{"compound": "LiCdSb", "space_group": "F-43m", "method": "HSE06+D3", "volume [Å3/atom]": 23.2}